Q: What does DFT-PBE give for a sheet of Ga2Sb2S3Te2Se (remark: doubtful)?
A: The electron affinity is 3.98 eV.

Q: What does hybrid DFT (HSE06) give for rhombohedral MnSe (space group R-3m, No. 166) (pressurized to 2 GPa)?
A: The largest spin moment on one atom is 4.427 μB.

Task: estimate the MS2 result for orthorhombic Pt4Pd2GeSi2 (space group Immm, No. 71) (remark: doubtful: it includes the strain energy of another functional's geometry).
Answer: energy of formation -0.56 eV/atom

Task: estimate the DFT (r2SCAN) result for monoclinic Si8C5Ge3 (space group Cm, No. 8).
Answer: volume 13.7 Å³/atom

Q: What does DFT (LDA) give for tetragonal ordered Na0.5Li0.5Br (space group P4/mmm, No. 123) (with the lattice vectors of NaLiCl2)?
A: The calculated smallest direct gap is 5.251 eV.

Task: estimate the DFT-PBE result for wurtzite AlSb (+1% biaxial strain in (11-20), no Poisson relaxation) (remark: doubtful).
Answer: static permittivity 13.4
In experiments on unstrained AlSb (F-43m), the static permittivity is 11 (300 K).

Q: What does HSE06@PBE give for BaAg2S2 (space group P-3m1) (-3% biaxial strain in the (10-10) plane)?
A: The calculated band gap is 2.00 eV.

Q: What does MACE-MPA-0 (machine-learned potential) give for rhombohedral Cd2SbI (space group R-3m, No. 166)?
A: The elastic constant C11 is 39.30 GPa, the elastic constant C12 is 30.43 GPa, the elastic constant C13 is 20.11 GPa, the elastic constant C33 is 49.22 GPa and the elastic constant C44 is 3.28 GPa.